Computed values

| Formula | Case | Theory | Remark | Result |
|---|---|---|---|---|
| N_O near the a-Al2O3/a-InGa3Zn2O8 interface | layer: amorphous Al2O3, distance from interface 1: 5.2 Å, bonded atoms: 4 Al | TASK | one site in one model; includes a wider rearrangement of the stack; not converged with the cell's size; the same calculation in HSE06 missed its lab check | ε(+5/+3) − E_VBM, a-InGa3Zn2O8 0.53 eV; ε(+3/+1) − E_VBM, a-InGa3Zn2O8 0.83 eV |
| interstitial O near the interface of amorphous HfO2 on amorphous InGa3Zn2O8 | 0.1 Å into the amorphous HfO2 from interface 2, bonded to 1 In + 2 O at charge +2, bonded to 2 Ga + 1 In + 1 Zn at charge -2 | HISS | one site in one model; the defect moves or rebonds away from this site; the same calculation in HSE06 missed its lab check | ε(0/-2) − E_VBM, a-InGa3Zn2O8 2.77 eV |